Computed values

Calculations on a slab model of the orthorhombic Pca21 HfO2 (111) surface (free-standing, 4 cation layers) (polar axis c, with 4 H2O taken up on each face and 1 × (H⁺ taken off on the positive face and H⁺ added on the negative face) per 45 Å² cell) with r2SCAN+rVV10 (remark: not checked against measurements) yield a tensile surface stress along the 7.11 Å in-plane lattice vector (compression negative) of 0.74 N/m, a surface stress perpendicular to the 7.11 Å cell edge (tensile positive) of 0.77 N/m and an absolute in-plane shear surface stress parallel to the 7.11 Å cell edge of 0.03 N/m.
With HSE06 (relaxed in HSE06) + transition-state theory with r2SCAN prefactors, we obtain for interstitial H in amorphous InGaZnO4 of low density (5.24 g/cm³) (168-atom sample no. 1) (remark: a learned potential made the glass; the activation energy is too high, to judge by measurements) a log10 of the defect diffusion coefficient in cm²/s for charge state +1 at 100 °C of -17.6, a log10 of the defect diffusion coefficient in cm²/s for charge state +1 at 200 °C of -14.2, a log10 of the defect diffusion coefficient in cm²/s for charge state +1 at 300 °C of -11.9 and a log10 of the defect diffusion coefficient in cm²/s for charge state +1 at 400 °C of -10.3.